First-principles data

compound & system & functional & remark & log10 of the reverse rate coefficient in s⁻¹ per surface site at 300 °C, for unit coverages of the reacting species \\
\hline
reaction Ru(C6H6)(chd)* + O* → Ru(C6H6)* + cyclo[CH(O)CH2CH2CHCHCH]* on Ru(10-11) & chd: 1,3-cyclohexadiene & harmonic transition-state theory on r2SCAN+rVV10//rev-vdW-DF2 & the same calculation in rev-vdW-DF2 missed its lab check on barriers; an adsorbate's ring lies on the surface, and has nearly left its metal; the path may rise further; only an estimate, as no saddle converged & -19.1 \\